{"compound": "(0001)-oriented wurtzite-phase ZnO, surface-hydroxylated to 5.6 bridging OH groups/nm²", "system": "O atom (bonded to H and C, and to Zn of the surface; donating an H bond to O) of intact adsorbed HCOOH, surface coverage 0.92 nm⁻²", "method": "r2SCAN ΔSCF on r2SCAN+rVV10 geometries", "remark": "the slab has an unscreened polarization field; at best metastable, as a reacted form is lower; a bond of the surface opens", "final-state contribution to the O 1s core-level shift relative to the substrate peak [eV]": 1.28}